First-principles data

With DFT-HSE06, we obtain for a Si dangling bond (backed by two Si and one O) with added NH2 near the interface of HfO2/SiO2 on Si(001) (0.5 Å into the silicon from its lower (001) interface with SiO₂ (interface 4)) (remark: one site in one model; the site was built around H, so may be tight; a lower structure may be missing; its depth differs with its charge; not checked against measurements) a binding energy (positive if bound) relative to a free NH2 radical (charge 0 before and after) of 4.27 eV, a binding energy (positive if bound) relative to a free NH2 radical (Fermi level at the VBM of Si) of 4.03 eV, a binding energy (positive if bound) relative to a free NH2 radical (Fermi level at mid-gap of Si) of 4.27 eV and a binding energy (positive if bound) relative to a free NH2 radical (Fermi level at the CBM of Si) of 4.24 eV.
With DFT-r2SCAN, we obtain for NH₂-decorated Ge dangling bond with three Ge back-bonds near the GeO₂/Ge(001) interface (d_int = 1.4 Å (in Ge, from interface #2)) (remark: one site in one model; the site was built around H, so may be tight; a lower structure may be missing; the passivant also bonds to other atoms; its depth differs with its charge; not checked against measurements) a binding energy (positive if bound) relative to a free NH2 radical (charge 0 before and after) of 2.97 eV, a binding energy (positive if bound) relative to a free NH2 radical (Fermi level at the VBM of Ge) of 2.90 eV, a binding energy (positive if bound) relative to a free NH2 radical (Fermi level at mid-gap of Ge) of 2.77 eV and a binding energy (positive if bound) relative to a free NH2 radical (Fermi level at the CBM of Ge) of 2.64 eV.